Relaxed structures from a DFT study of interstitial B in Ga3AlP4 (P-43m)

They can include metastable forms and reference structures, such as a clean host or a free molecule. Learned potentials proposed many of the starting structures, and made any amorphous part.

A periodic cell (Al12BGa36P48, charge +2, atomic moments summing to 0.6 μB), relaxed in r2SCAN with forces of up to 0.13 eV/Å left:
97
Lattice="5.4595 10.9189 5.4595 5.4595 5.4595 -10.9189 -5.4595 10.9189 -5.4595" pbc="T T T"
P 1.373 17.787 -15.003
Ga -0.015 13.683 -13.654
Ga 2.724 10.945 -13.643
Ga 2.693 16.384 -13.638
P 4.092 12.295 -12.282
P 1.355 15.015 -12.282
P 4.06 17.7 -12.256
Al 5.433 5.548 -10.896
Ga 2.727 8.223 -10.933
Al 5.454 10.931 -10.917
Al 0.023 11.008 -10.945
Ga 2.739 13.669 -10.918
Al 0.003 16.389 -10.921
Al 5.46 16.355 -10.91
Ga 2.724 19.108 -10.912
Al 5.453 21.872 -10.902
P 4.099 9.557 -9.563
P -1.365 15.044 -9.552
P 4.11 20.47 -9.562
P 1.377 12.327 -9.546
P 4.096 15.019 -9.539
P 1.363 17.747 -9.548
P 6.808 17.699 -9.509
Ga 0.075 8.341 -8.279
Ga 2.737 5.488 -8.194
Ga 5.46 8.208 -8.18
Ga 2.742 10.925 -8.226
Ga 8.183 10.939 -8.181
Ga -2.729 11.004 -8.188
Ga 0.001 13.685 -8.184
Ga 5.465 13.65 -8.192
Ga 2.739 16.397 -8.191
Ga 0.002 19.102 -8.189
Ga 5.473 19.123 -8.184
Ga 2.768 21.832 -8.193
Ga 8.184 16.372 -8.148
P 4.123 12.239 -6.858
P 4.1 6.835 -6.824
P 1.392 9.589 -6.814
P 6.839 9.56 -6.823
P -1.353 12.325 -6.813
P 1.395 15.034 -6.805
P 6.816 15.011 -6.806
P 4.097 17.763 -6.814
P 9.537 17.787 -6.839
P 1.353 20.5 -6.845
P 6.812 20.508 -6.826
P 4.081 23.245 -6.844
Ga 2.728 2.77 -5.46
Ga 2.734 8.185 -5.464
Al -0.012 10.927 -5.471
Al 5.468 10.894 -5.457
Ga 2.712 13.542 -5.541
Ga -2.725 13.685 -5.46
Al 5.477 16.416 -5.465
Ga 2.822 19.253 -5.527
Ga -2.819 8.339 -5.388
Ga 8.196 13.661 -5.448
Al 0.051 16.362 -5.407
P 4.22 14.808 -4.217
P 1.323 6.831 -4.136
P 4.092 9.546 -4.091
P -1.355 9.588 -4.068
P 6.869 12.241 -4.111
P 1.363 12.259 -4.097
P -1.347 15.034 -4.064
P 9.55 15.049 -4.107
P 6.823 17.773 -4.098
P 4.113 20.593 -4.114
P 1.446 17.955 -4.014
Ga 0 2.771 -2.732
Ga 2.731 5.479 -2.728
Ga -0.004 8.187 -2.725
Ga 2.732 10.898 -2.727
Ga -0.082 13.541 -2.749
Ga 5.545 13.546 -2.704
Ga 2.728 15.571 -2.729
B 2.731 17.62 -2.725
Ga -0.07 19.252 -2.637
P 1.366 4.127 -1.365
P 1.369 9.547 -1.365
P 4.101 12.261 -1.358
P 6.809 15.04 -1.396
P -1.355 17.76 -1.363
P 4.019 17.961 -1.443
P 4.139 6.825 -1.32
P 1.344 20.592 -1.347
P 1.242 14.805 -1.24
Ga 2.729 8.183 0.004
Al 5.478 10.93 0.018
Al 5.413 16.369 -0.049
Ga 2.755 13.546 0.087
P 4.066 15.04 1.347
P 1.367 6.83 1.362
P 4.074 9.583 1.354
P 6.816 12.332 1.356
P 1.363 17.772 1.361

A periodic cell (Al12BGa36P48, charge -3), relaxed in r2SCAN:
97
Lattice="5.4595 10.9189 5.4595 5.4595 5.4595 -10.9189 -5.4595 10.9189 -5.4595" pbc="T T T"
P 1.346 17.753 -15.003
Ga 0.024 13.643 -13.632
Ga 2.664 16.366 -13.612
P 4.08 12.305 -12.264
P 1.275 15.053 -12.207
Ga 2.748 8.182 -10.91
Al 0.029 10.904 -10.912
Ga 2.668 13.651 -10.91
Al 5.449 16.417 -10.885
Ga 2.74 19.125 -10.94
Al -0.147 16.344 -10.702
P 4.069 9.588 -9.553
P 4.065 15.033 -9.556
P 1.378 17.803 -9.589
P 4.136 20.468 -9.62
P 6.797 12.287 -9.547
P 1.264 12.354 -9.526
B -1.203 15.415 -9.178
Ga -0.206 13.888 -8.291
Ga 2.737 21.781 -8.272
Ga 5.392 8.17 -8.179
Ga -2.713 10.899 -8.186
Ga 2.656 10.951 -8.218
Ga 5.428 13.655 -8.192
Ga 2.691 16.416 -8.198
Ga 0.017 19.121 -8.181
Ga 5.476 19.13 -8.193
Ga 8.203 16.424 -8.135
P 6.82 9.54 -6.878
P -1.374 12.31 -6.851
P 1.324 15.043 -6.859
P 4.125 23.078 -6.922
P 4.069 6.784 -6.805
P 1.35 9.563 -6.811
P 4.054 12.285 -6.84
P 6.818 15.013 -6.827
P 4.104 17.76 -6.838
P 1.382 20.488 -6.834
P 6.865 20.476 -6.837
Ga -2.624 8.121 -5.472
Al -0.052 10.929 -5.475
Al 5.436 10.873 -5.527
Ga -2.749 13.646 -5.474
Ga 8.193 13.636 -5.471
Ga 2.641 13.672 -5.537
Al 5.458 16.386 -5.467
Ga 2.749 19.123 -5.456
Ga 2.709 8.168 -5.434
Al -5.425 10.887 -5.445
Al 0.045 16.412 -5.428
Al 0.54 5.199 -5.297
P 2.908 4.371 -5.011
P 6.804 12.214 -4.193
P 3.982 15.042 -4.212
P -1.393 9.58 -4.066
P 4.093 9.558 -4.104
P 1.337 12.288 -4.122
P -1.356 15.022 -4.111
P 9.576 14.98 -4.103
P 6.842 17.725 -4.101
P 4.131 20.454 -4.078
P 1.42 17.759 -4.049
P 1.418 6.911 -3.928
Ga 5.269 13.54 -2.989
Ga -2.66 5.443 -2.761
Ga 0.074 2.739 -2.743
Ga -0.015 8.239 -2.691
Ga 2.683 10.893 -2.748
Ga 0 13.655 -2.732
Ga 8.172 16.282 -2.703
Ga 2.824 16.417 -2.664
Ga 0.025 19.125 -2.717
Ga 5.472 19.053 -2.691
Ga 2.961 5.564 -2.573
P 6.619 14.809 -1.729
P 1.402 4.143 -1.376
P 4.06 12.244 -1.417
P -1.37 12.283 -1.373
P 1.401 15.015 -1.373
P -1.347 17.738 -1.377
P 1.335 9.595 -1.314
P 1.416 20.441 -1.339
P 4.162 6.998 -1.176
P 4.291 17.619 -1.24
Ga 7.887 13.316 -0.395
Al -0.006 5.448 -0.016
Al 5.41 10.872 -0.019
Ga 2.792 13.665 -0.006
Al 0.047 16.392 -0.013
Ga 2.7 8.265 0.091
P 6.777 12.165 1.338
P 4.201 15.015 1.335
P 4.069 9.59 1.429
P 1.395 12.313 1.373
P 1.406 17.74 1.361
Ga 2.733 5.459 2.715
P 4.152 12.293 4.122

A periodic cell (Al12BGa36P48, charge -2, atomic moments summing to 0.4 μB), relaxed in r2SCAN with forces of up to 0.15 eV/Å left:
97
Lattice="5.4595 10.9189 5.4595 5.4595 5.4595 -10.9189 -5.4595 10.9189 -5.4595" pbc="T T T"
P 1.364 17.748 -15.004
Ga 0.009 13.644 -13.645
Ga 2.69 16.355 -13.617
P 1.309 15.018 -12.23
Ga 2.747 8.2 -10.914
Al 0.027 10.906 -10.909
Ga 2.704 13.636 -10.915
Al 5.444 16.392 -10.899
Ga 2.713 19.083 -10.932
Al -0.105 16.321 -10.793
P 4.083 9.598 -9.566
P 1.345 17.75 -9.557
P 4.112 20.442 -9.623
P 1.305 12.331 -9.533
P 6.803 12.297 -9.542
P 4.072 15.022 -9.548
B -1.129 15.339 -9.08
Ga 2.727 21.765 -8.278
Ga 0.02 8.176 -8.176
Ga 5.426 8.205 -8.207
Ga -2.708 10.93 -8.188
Ga 2.686 10.943 -8.207
Ga 5.44 13.659 -8.18
Ga -0.087 13.829 -8.226
Ga 2.704 16.39 -8.175
Ga 5.466 19.124 -8.194
Ga 8.202 16.432 -8.141
P 6.825 9.546 -6.853
P 4.133 23.054 -6.946
P 4.121 6.831 -6.834
P 1.365 9.557 -6.81
P -1.35 12.309 -6.84
P 4.073 12.283 -6.829
P 1.372 15.03 -6.793
P 6.825 15.026 -6.82
P 4.098 17.762 -6.831
P 1.375 20.484 -6.833
P 6.849 20.479 -6.837
Ga -2.682 8.17 -5.465
Ga 2.726 8.151 -5.452
Al -0.031 10.921 -5.468
Al 5.44 10.883 -5.497
Ga -2.735 13.642 -5.471
Ga 8.188 13.644 -5.46
Ga 2.688 13.651 -5.486
Al 5.458 16.394 -5.464
Ga 2.737 19.12 -5.455
Al 0.18 5.386 -5.436
Al -5.443 10.913 -5.443
Al 0.029 16.407 -5.428
P 3.2 4.405 -5.06
P 6.803 12.242 -4.155
P 4.025 15.038 -4.17
P 4.086 9.546 -4.098
P -1.378 9.563 -4.074
P 1.346 12.28 -4.102
P -1.366 15.023 -4.101
P 9.555 15.003 -4.093
P 6.84 17.739 -4.1
P 1.395 17.765 -4.056
P 4.112 20.469 -4.085
P 1.426 6.808 -4.007
Ga 5.322 13.588 -2.893
Ga 0.072 2.759 -2.742
Ga -2.689 5.456 -2.746
Ga 0.021 8.191 -2.735
Ga 5.46 8.195 -2.708
Ga 2.7 10.894 -2.736
Ga -0.009 13.651 -2.733
Ga 8.182 16.34 -2.694
Ga 2.772 16.394 -2.697
Ga 0.012 19.132 -2.714
Ga 2.964 5.534 -2.576
P 6.644 14.894 -1.592
P 1.411 4.14 -1.366
P -1.363 6.84 -1.366
P -1.373 12.274 -1.372
P 4.067 12.258 -1.394
P 1.381 15.01 -1.371
P -1.354 17.747 -1.366
P 1.393 20.477 -1.351
P 1.339 9.576 -1.336
P 4.182 17.703 -1.317
P 4.138 6.987 -1.182
Ga 7.99 13.354 -0.37
Al 0.005 5.463 -0.021
Al 5.433 10.898 -0.008
Ga 2.754 13.65 -0.002
Al 0.025 16.383 -0.011
Ga 2.704 8.275 0.093
P 6.809 12.228 1.33
P 4.144 15.012 1.346
P 4.081 9.607 1.426
P 1.373 12.297 1.37
P 1.389 17.743 1.355
Ga 2.73 5.466 2.725
P 4.144 12.317 4.111

A periodic cell (Al6BGa18P24, charge +3), relaxed in r2SCAN with forces of up to 0.12 eV/Å left:
49
Lattice="-5.4595 -5.4595 5.4595 -5.4595 5.4595 5.4595 -5.4595 0 -10.9189" pbc="T T T"
P -6.834 1.336 -6.863
Al -5.391 0.006 -5.573
Ga -8.454 -2.717 -5.537
Ga -8.183 2.694 -5.509
P -6.703 -1.559 -4.261
P -9.56 1.333 -4.159
P -9.602 -4.124 -4.129
P -4.103 1.332 -4.124
Ga -10.963 -2.765 -2.776
Ga -2.716 0.003 -2.77
Ga -5.464 2.698 -2.788
Ga -10.827 2.802 -2.811
Ga -8.271 0.035 -2.715
Ga -5.43 -2.709 -2.523
P -9.529 -1.45 -1.451
P -9.466 4.161 -1.489
P -6.813 1.329 -1.424
P -4.046 -1.315 -1.338
P -12.177 1.492 -1.244
Al -10.906 -0.176 -0.065
Ga -8.14 2.799 -0.133
Ga -8.209 -2.774 -0.017
Al -5.464 0.012 -0.011
B -11.338 2.31 0.339
P -9.743 1.511 1.188
P -12.29 -1.415 1.318
P -6.857 -1.371 1.296
P -4.099 1.365 1.334
P -6.83 4.075 1.34
Ga -13.582 0.046 2.621
Ga -5.507 -2.73 2.698
Ga -2.722 0.005 2.67
Ga -5.462 2.712 2.681
Ga -8.113 -0.134 2.81
P -4.163 -1.307 3.998
P -6.86 1.388 4.049
P -6.835 -4.094 4.06
P -9.606 -1.387 4.061
P -12.289 1.338 4.096
P -4.12 4.061 4.098
Ga -8.213 -2.749 5.416
Al -5.508 0.004 5.415
Al -5.496 5.443 5.418
Al -10.925 -0.021 5.453
Ga -8.192 2.718 5.453
P -6.832 -1.374 6.788
P -9.572 1.382 6.81
P -6.828 4.075 6.797
Ga -8.329 -0.132 8.073

A periodic cell (Al12BGa36P48, charge +3), relaxed in r2SCAN with forces of up to 0.15 eV/Å left:
97
Lattice="5.4595 10.9189 5.4595 5.4595 5.4595 -10.9189 -5.4595 10.9189 -5.4595" pbc="T T T"
Al 0.021 16.378 -16.356
Ga 0.038 13.67 -13.655
P 1.389 15.023 -12.289
P 4.082 23.168 -12.245
Al 5.433 10.904 -10.932
Ga 2.732 13.642 -10.933
Al 0.019 16.387 -10.944
Al 5.438 16.369 -10.935
Ga 2.74 19.111 -10.933
P 4.103 9.534 -9.567
P 1.381 12.269 -9.576
P -1.319 15.001 -9.566
P 4.097 15.006 -9.571
P 1.377 17.736 -9.567
P 4.126 20.459 -9.581
P 6.786 12.243 -9.536
Ga 0.109 19.2 -8.253
Ga 2.82 21.911 -8.26
Ga 2.757 5.464 -8.204
Ga 0.042 8.185 -8.224
Ga 5.475 8.188 -8.198
Ga -2.687 10.928 -8.219
Ga 2.736 10.904 -8.208
Ga 0.024 13.606 -8.2
Ga 5.428 13.638 -8.2
Ga 2.751 16.38 -8.213
Ga 5.471 19.112 -8.193
Ga 8.089 16.484 -8.096
P 1.411 14.976 -6.873
P 1.462 20.564 -6.918
P 4.118 6.821 -6.841
P 1.38 9.542 -6.839
P 6.837 9.556 -6.835
P -1.339 12.269 -6.833
P 4.101 12.262 -6.834
P 6.831 14.982 -6.848
P 4.109 17.728 -6.839
P 6.847 20.461 -6.847
P 4.145 23.225 -6.837
Ga 2.798 19.2 -5.563
Ga 2.764 8.183 -5.496
Al 0.018 10.895 -5.477
Al 5.479 10.917 -5.477
Ga -2.709 13.599 -5.463
Ga 2.731 13.605 -5.476
Al 0.024 16.2 -5.475
Al 5.484 16.387 -5.472
Ga 8.196 19.102 -5.472
Al 5.487 21.829 -5.486
Ga 2.75 24.562 -5.492
Ga -2.709 8.18 -5.436
Ga 8.203 13.663 -5.447
B -0.382 18.712 -5.085
P 1.184 17.896 -4.242
P 1.377 6.853 -4.11
P 4.107 9.548 -4.116
P -1.35 9.556 -4.105
P -4.082 12.283 -4.092
P 1.371 12.266 -4.112
P 6.833 12.301 -4.129
P -1.368 14.969 -4.086
P 4.114 14.99 -4.141
P 9.573 15.013 -4.101
P 6.847 17.73 -4.116
P 4.121 20.471 -4.108
Ga 2.584 5.287 -2.886
Ga 2.764 10.928 -2.764
Ga -2.719 5.458 -2.74
Ga -0.024 8.178 -2.74
Ga -2.717 10.913 -2.736
Ga 0.01 13.602 -2.74
Ga 5.496 13.643 -2.729
Ga -2.715 16.361 -2.737
Ga 2.891 16.217 -2.597
Ga 0.024 19.122 -2.5
P -1.362 6.818 -1.375
P 1.337 9.595 -1.431
P -1.363 12.28 -1.37
P 4.111 12.279 -1.379
P 1.354 14.993 -1.378
P 6.85 15.023 -1.382
P 4.117 17.772 -1.381
P 1.369 4.068 -1.341
P 1.436 20.521 -1.332
P 4.248 6.972 -1.183
Al 5.544 10.946 -0.075
Ga 2.504 8.192 -0.019
Ga 2.771 13.648 -0.01
Al 0.034 16.372 0.015
Al 5.482 16.37 -0.019
P 4.233 9.375 1.232
P 1.371 12.28 1.316
P 6.851 12.284 1.349
P 4.112 15.024 1.349
P 1.383 17.747 1.361
Ga 5.473 13.644 2.69
P 4.143 12.273 4.077

A periodic cell (Al12BGa36P48, charge +1), relaxed in r2SCAN:
97
Lattice="5.4595 10.9189 5.4595 5.4595 5.4595 -10.9189 -5.4595 10.9189 -5.4595" pbc="T T T"
Ga 2.681 16.371 -13.635
P 1.341 14.999 -12.287
P 4.045 17.673 -12.253
Al 5.434 5.538 -10.904
Al 0.018 10.998 -10.947
Ga 2.733 13.658 -10.924
Al 5.46 16.34 -10.909
Al -0.004 16.38 -10.924
Ga 2.729 19.099 -10.912
P 4.094 9.54 -9.58
P -1.368 15.032 -9.554
P 1.364 17.736 -9.551
P 4.126 20.454 -9.566
P 1.373 12.32 -9.549
P 4.092 15.004 -9.54
P 6.802 17.675 -9.492
Ga 0.052 8.336 -8.251
Ga 2.721 5.475 -8.196
Ga 5.457 8.197 -8.189
Ga 2.748 10.914 -8.239
Ga -2.729 10.991 -8.19
Ga 5.469 13.64 -8.192
Ga 0.004 13.681 -8.178
Ga 2.735 16.382 -8.182
Ga 0.006 19.091 -8.181
Ga 5.467 19.101 -8.172
Ga 2.781 21.817 -8.206
Ga 5.446 24.578 -8.211
Ga 8.174 16.358 -8.139
P 4.129 12.215 -6.874
P 1.366 20.5 -6.858
P 4.093 6.827 -6.829
P 6.84 9.545 -6.829
P 1.403 9.594 -6.828
P -1.352 12.315 -6.815
P 1.392 15.021 -6.793
P 6.815 14.995 -6.794
P 4.084 17.751 -6.8
P 6.814 20.503 -6.832
P 4.079 23.239 -6.845
Ga 2.715 13.509 -5.553
Ga 2.717 2.765 -5.465
Ga 2.724 8.181 -5.466
Al -0.01 10.911 -5.473
Al 5.472 10.88 -5.46
Ga 8.209 13.641 -5.453
Ga -2.716 13.682 -5.458
Ga 8.171 19.119 -5.476
Ga 2.789 19.241 -5.507
Ga -2.787 8.334 -5.414
Al 0.101 16.398 -5.361
Al 5.446 16.376 -5.441
P 4.224 14.724 -4.223
P 1.318 6.816 -4.144
P 4.096 9.53 -4.092
P -1.365 9.593 -4.062
P 1.36 12.236 -4.102
P 6.888 12.216 -4.119
P -4.087 12.319 -4.09
P -1.33 15.021 -4.07
P 9.55 15.044 -4.108
P 6.799 17.764 -4.092
P 4.112 20.587 -4.12
P 1.457 17.982 -4.008
Ga -0.003 2.766 -2.746
Ga -2.734 5.476 -2.74
Ga 2.731 5.475 -2.731
Ga -0.005 8.181 -2.737
Ga 2.734 10.885 -2.728
Ga -0.093 13.507 -2.747
Ga 5.56 13.513 -2.709
Ga 2.731 15.502 -2.722
Ga -2.72 16.381 -2.726
B 2.735 17.448 -2.726
Ga -0.045 19.241 -2.674
P 4.013 17.997 -1.454
P 1.368 4.114 -1.371
P -1.366 6.827 -1.368
P 1.369 9.53 -1.366
P 4.106 12.238 -1.356
P 6.793 15.031 -1.393
P -1.337 17.751 -1.378
P 1.341 20.586 -1.35
P 4.145 6.805 -1.317
P 1.234 14.719 -1.233
Al 5.364 16.409 -0.099
Al -0.002 5.462 -0.005
Ga 2.74 8.173 0.003
Al 5.476 10.907 0.013
Al 0.02 16.376 -0.014
Ga 2.753 13.511 0.1
P 6.813 12.317 1.35
P 4.069 15.032 1.331
P 1.372 17.764 1.335
P 1.371 6.817 1.362
P 4.063 9.582 1.362
P 4.078 12.321 4.075

A periodic cell (Al6BGa18P24, charge +1), relaxed in r2SCAN with forces of up to 0.17 eV/Å left:
49
Lattice="-5.4595 -5.4595 5.4595 -5.4595 5.4595 5.4595 -5.4595 0 -10.9189" pbc="T T T"
Ga -8.273 -0.128 -8.062
P -6.628 1.55 -6.921
P -9.531 4.079 -6.811
Al -5.408 0.042 -5.494
Ga -8.131 2.749 -5.478
Ga -8.196 -2.724 -5.377
Al -10.901 -0.023 -5.397
P -6.796 -1.313 -4.125
P -9.509 1.373 -4.118
P -12.277 4.055 -4.084
Ga -12.322 -4.012 -4.011
P -9.643 -3.918 -3.897
P -12.095 -1.455 -3.894
Ga -13.604 -0.028 -2.685
Ga -8.214 -0.036 -2.738
Ga -2.745 -0.017 -2.74
Ga -10.905 2.706 -2.715
Ga -5.511 2.733 -2.748
B -10.82 -2.642 -2.645
P -9.674 -1.461 -1.48
P -6.821 -4.058 -1.363
P -4.089 -1.385 -1.374
P -6.842 1.343 -1.369
P -9.543 4.088 -1.363
P -12.305 1.375 -1.32
Ga -8.235 -2.714 -0.043
Al -16.309 0 0.006
Al -10.923 -0.025 -0.027
Al -5.458 -0.015 -0.028
Ga -8.179 2.729 -0.008
P -6.843 -1.36 1.325
P -9.542 1.353 1.323
P -9.552 -4.069 1.374
P -12.313 -1.312 1.375
P -4.104 1.368 1.373
P -6.822 4.087 1.367
Ga -5.477 -2.764 2.671
Ga -8.172 0.024 2.695
Ga -10.908 2.731 2.69
Ga -13.674 0.043 2.779
Ga -5.474 2.727 2.759
P -9.628 -1.273 4.024
P -6.817 -4.097 4.061
P -6.813 1.323 4.126
P -4.168 -1.457 4.165
Ga -8.276 -2.617 5.328
Al -10.943 0.031 5.474
Ga -8.191 2.702 5.451
P -9.514 1.322 6.834

A periodic cell (Al12BGa36P48, charge -1), relaxed in r2SCAN:
97
Lattice="5.4595 10.9189 5.4595 5.4595 5.4595 -10.9189 -5.4595 10.9189 -5.4595" pbc="T T T"
Ga 0.002 13.651 -13.639
Ga 2.731 16.373 -13.645
P 4.104 12.306 -12.253
P 1.358 15.024 -12.269
P 4.08 23.191 -12.293
Ga 2.759 19.209 -11.019
Al 5.456 5.465 -10.903
Ga -2.706 13.662 -10.885
Ga 2.709 13.665 -10.89
Al 5.428 16.405 -10.922
Al 0.022 16.353 -10.83
P 1.416 17.883 -9.68
P 4.115 9.521 -9.557
P 1.38 12.192 -9.611
P 6.8 12.315 -9.576
P 4.116 20.507 -9.574
P -1.304 14.923 -9.477
P 4.08 15.052 -9.526
Ga 2.906 16.683 -8.269
Ga 2.738 5.458 -8.166
Ga -0.001 8.194 -8.192
Ga 5.465 8.162 -8.172
Ga 2.758 10.895 -8.205
Ga 5.446 13.652 -8.177
Ga 5.529 19.167 -8.221
Ga 2.733 21.847 -8.196
Ga -0.007 13.357 -8.104
P 0.91 15.993 -7.423
P 6.836 9.606 -6.902
B 1.293 14.308 -6.852
P 4.118 6.795 -6.784
P 1.374 9.55 -6.83
P -1.487 12.13 -6.791
P 4.121 12.249 -6.834
P 6.826 15.022 -6.828
P 4.227 17.852 -6.789
P 1.367 20.477 -6.835
P 6.866 20.495 -6.846
P 4.091 23.204 -6.827
Al 0.017 5.458 -5.46
Ga 2.738 8.184 -5.457
Al 5.48 10.912 -5.48
Ga -2.727 13.641 -5.478
Ga 2.664 13.596 -5.542
Ga 8.188 13.65 -5.463
Ga 2.738 19.122 -5.463
Ga 8.194 19.103 -5.464
Al 5.457 21.811 -5.497
Al -0.01 10.883 -5.443
Al 5.474 16.37 -5.44
Al -0.045 16.578 -5.425
P -1.322 15.031 -4.153
P 1.382 6.813 -4.09
P -1.369 9.527 -4.08
P 4.101 9.567 -4.107
P 1.366 12.246 -4.091
P -4.087 12.286 -4.092
P 6.821 12.289 -4.104
P 4.056 14.996 -4.149
P 9.551 15.015 -4.089
P 6.835 17.744 -4.083
P 4.087 20.484 -4.095
P 1.387 17.792 -4.05
Ga 0.029 13.65 -2.764
Ga 5.445 13.671 -2.758
Ga 0.004 2.73 -2.734
Ga 2.776 5.44 -2.728
Ga -2.697 5.493 -2.724
Ga 0.009 8.175 -2.722
Ga 5.462 8.191 -2.744
Ga 2.728 10.916 -2.731
Ga 2.755 16.371 -2.741
Ga -0.032 19.112 -2.715
Ga 2.645 21.778 -2.737
P 1.369 4.097 -1.372
P 3.996 6.936 -1.35
P 1.313 9.608 -1.377
P -1.358 12.314 -1.398
P 4.1 12.292 -1.381
P 1.374 15.022 -1.381
P 6.826 15.003 -1.364
P 4.105 17.742 -1.363
P 1.313 20.446 -1.347
Al 0.003 5.448 0
Ga 2.65 8.27 -0.009
Al 5.452 10.92 -0.014
Ga 2.739 13.655 -0.013
Al 0.019 16.394 -0.013
Ga 2.727 19.103 -0.002
P 1.374 12.288 1.344
P 4.08 9.57 1.359
P 6.805 12.276 1.35
P 4.099 15.023 1.361
P 1.37 17.75 1.368
Ga 2.741 5.484 2.66
Ga 2.734 10.93 2.731
P 4.102 12.286 4.095

A periodic cell (Al12BGa36P48, charge -1), relaxed in r2SCAN with forces of up to 0.12 eV/Å left:
97
Lattice="5.4595 10.9189 5.4595 5.4595 5.4595 -10.9189 -5.4595 10.9189 -5.4595" pbc="T T T"
P 1.363 17.738 -15
P 4.086 12.299 -12.289
P 1.396 14.985 -12.312
Al 0.012 16.42 -11.094
Ga 2.741 8.208 -10.928
Al 0.023 10.905 -10.905
Al 5.43 10.953 -10.903
Ga 2.719 13.63 -10.897
Al 5.45 16.382 -10.907
Ga 2.685 19.055 -10.94
P 4.046 9.623 -9.569
P 1.297 17.703 -9.558
P 6.826 17.75 -9.55
P 4.083 20.42 -9.62
P 1.299 12.333 -9.527
P 6.814 12.309 -9.538
P 4.08 15.02 -9.546
B -1.364 15.112 -8.834
Ga 5.444 8.261 -8.266
Ga 2.724 21.767 -8.27
Ga 0.017 8.183 -8.184
Ga -2.707 10.932 -8.189
Ga 2.674 10.947 -8.181
Ga 5.447 13.659 -8.174
Ga 2.702 16.368 -8.179
Ga 5.457 19.114 -8.198
Ga 5.48 24.553 -8.221
Ga -0.089 13.716 -8.124
Ga 8.2 16.428 -8.147
P 4.152 23.065 -6.952
P 4.107 6.916 -6.929
P 1.368 9.539 -6.802
P 6.821 9.553 -6.845
P -1.365 12.255 -6.771
P 4.077 12.287 -6.824
P 1.375 15.02 -6.781
P 6.824 15.03 -6.82
P 4.083 17.753 -6.84
P 1.372 20.475 -6.833
P 6.83 20.479 -6.838
Ga -2.691 8.175 -5.474
Al -5.445 10.92 -5.455
Al 5.442 10.899 -5.483
Ga 8.184 13.642 -5.466
Ga 2.716 13.65 -5.456
Al 5.45 16.391 -5.471
Ga 2.733 19.111 -5.455
Al 0.106 5.426 -5.434
Ga 2.736 8.146 -5.438
Al -0.002 10.89 -5.442
Ga -2.738 13.631 -5.44
Al 0.022 16.398 -5.42
P 3.477 4.53 -5.044
P -1.348 9.529 -4.087
P 4.086 9.554 -4.091
P 1.358 12.278 -4.09
P 6.807 12.258 -4.133
P -1.369 15.019 -4.09
P 4.059 15.035 -4.131
P 9.556 15.006 -4.107
P 6.827 17.749 -4.119
P 1.389 17.756 -4.059
P 4.105 20.468 -4.089
P 1.447 6.768 -4.007
Ga 5.379 13.616 -2.823
Ga 0.054 2.761 -2.744
Ga -2.712 5.457 -2.741
Ga 0.037 8.162 -2.735
Ga 5.438 8.195 -2.708
Ga -2.712 10.894 -2.748
Ga 2.718 10.91 -2.717
Ga -0.005 13.646 -2.73
Ga 2.761 16.388 -2.7
Ga 8.182 16.373 -2.742
Ga 0.015 19.127 -2.713
Ga 2.84 5.502 -2.437
P 6.717 14.954 -1.508
P -1.372 12.269 -1.372
P 4.089 12.273 -1.369
P 1.376 15.005 -1.371
P -1.353 17.747 -1.364
P 1.39 20.482 -1.357
P 1.33 4.104 -1.279
P 1.348 9.569 -1.346
P 4.161 17.719 -1.335
P 4.127 6.973 -1.183
Ga 8.129 13.453 -0.317
Al 5.474 10.928 0.004
Ga 2.743 13.648 0.004
Al 0.006 16.361 -0.016
Ga 2.716 8.294 0.097
P 6.869 12.296 1.325
P 1.382 17.73 1.331
P 4.111 9.623 1.425
P 4.121 15.018 1.354
Ga 2.731 5.472 2.731
P 4.136 12.318 4.103
